Calculated properties

When a neutral native beryllium interstitial in tetragonal VAgBeO$_{4}$ (I-4, #82) (supercell of 35 atoms) is calculated with r2SCAN (remark: doubtful: a label or description may not fit the structure that was computed), the maximum change in position of a host atom is 2.915 Å.

We ran BEEF-vdW on strontium incorporated on the lanthanum sublattice in hexagonal InNi$_{2}$La (P6$_{3}$/mmc, #194) (1 out of 8) and found that its mean density of states in a window of roughly ±0.4 eV centred on E$_{F}$ is 0.733 states/eV per atom.

We ran GAM on a neutral gold-site vacancy (next to 3 Ag and 9 Au) in triclinic Ag$_{2}$Au$_{5}$ (P-1, #2) (28-atom host supercell, Ag-rich regime) (remark: doubtful: it includes the strain energy of another functional's geometry) and found that its formation enthalpy is 0.42 eV.

We ran r2SCAN on a neutral aluminum-site vacancy in orthorhombic Al$_{2}$SrTe$_{4}$ (Cccm, #66) (supercell of 28 atoms) and found that its calculated E$_{LUMO}$ − E$_{HOMO}$ is 0.000 eV.

We ran HSE06 on gallium incorporated on the boron sublattice in tetragonal Al$_{3}$B$_{2}$As$_{5}$ (I-4m2, #119) (1 out of 10) and found that its calculated maximum bandgap in the neighbourhood of the Fermi energy is 1.399 eV and its calculated E$_{LUMO}$ − E$_{HOMO}$ is 1.399 eV.

We ran r2SCAN+rVV10 on trigonal PtSn$_{2}$Se$_{6}$ (P-31m, #162) and found that its formation enthalpy is -0.47 eV per atom.

We ran HSE06 on a neutral iridium-site vacancy (next to 8 Ir and 4 Ni) in tetragonal NiIr$_{6}$Ru (P4/mmm, #123) (32-atom supercell, referenced to the pure elements) (remark: doubtful: it includes the strain energy of another functional's geometry) and found that its formation enthalpy is 2.98 eV.

We ran HSE06 on a neutral Al vacancy (site 4 of 5) in Ga2Al5Sb7 (R3m) (42-atom cell) and found that its calculated E$_{LUMO}$ − E$_{HOMO}$ is 0.000 eV.

We ran PBEsol on orthorhombic Sn$_{2}$PbCaO$_{6}$ (Amm2, #38) and found that its Voigt–Reuss–Hill shear modulus is 36.20 GPa, its E$_{Hill}$ is 94.93 GPa and its Voigt-Reuss-Hill Poisson ratio ν$_{VRH}$ is 0.311.

We ran LDA on a neutral mercury-site vacancy (site 1 of 3) in orthorhombic Hg$_{5}$O$_{4}$Cl$_{2}$ (Ibam, #72) (supercell of 44 atoms) and found that its calculated maximum bandgap in the neighbourhood of the Fermi energy is 0.510 eV and its calculated E$_{LUMO}$ − E$_{HOMO}$ is 0.000 eV.

When a (110)-oriented surface of tetragonal Sn$_{2}$InCu (P4/mmm, #123) (t$_{film}$ = 6.8 Å) is calculated with PBEsol, the work function Φ is 4.24 eV.

When a (100)-oriented surface of tetragonal AuYO (P4/nmm, #129) (t$_{film}$ = 5.7 Å) is calculated with HISS+SOC, the ionisation energy is 3.69 eV.